Simulation summary

ordered LaMn2Al1.5Ga0.5C [I4mm]
functional: DFT (r2SCAN)
magnetization M: 0.87 Bohr magnetons per atom